crystal & system & method & remark & result \\
\hline
chlorinated monoclinic HfO2(-111) bearing 2.3 terminal Cl/nm² and 6.9 μ-Cl/nm² & one impact of a neutral 50 eV Ar atom, incident along the normal, aimed at a point 0.1 Å from the highest Hf atom, on a line that passes 0.10 Å from Hf at the top and 1.27 Å from O 1.5 Å below the top, slab at 0 K, depths below the host's highest atom, negative above it & r²SCAN molecular dynamics & one trajectory, not a mean & ΔPE at 109.3 fs 18.14 eV; ΔPE at 442.9 fs 9.89 eV \\
reconstructed clean β-Si3N4(0001) & one impact of a neutral 25 eV H atom, incidence along the surface normal, impact parameter 1.78 Å with respect to N at 0.8 Å depth and 0.46 Å with respect to Si at 1.9 Å depth, surface temperature 0 K, depth counted downward from the top host atom & r²SCAN molecular dynamics & one trajectory, not a mean & ΔPE at 5.2 fs 8.22 eV; ΔPE at 6.2 fs 2.60 eV; ΔPE at 10.2 fs 2.76 eV; ΔPE at 15.2 fs 2.02 eV; ΔPE at 20 fs 1.19 eV; ΔPE at 23.8 fs 1.16 eV \\
Cl-passivated 2×1 Si(100) surface with each dimer atom capped by a single Cl & one impact of a neutral 50 eV Kr atom, normal-incidence trajectory, lateral offset 1.91 Å from Si (1.2 Å below top) and 0.14 Å from Si (2.5 Å below top), T = 0 K, depths from the top host atom (positive into the slab) & r²SCAN molecular dynamics & one trajectory, not a mean & ΔPE at 796.2 fs 12.55 eV \\